Computed values

PBEsol+D3(BJ) gives Ge3Si4C3 [Cm] (at 12 GPa) a computed band gap of 0.00 eV.

HSE predicts that K2VCl5Br [I4mm] has a computed band gap of 0.00 eV.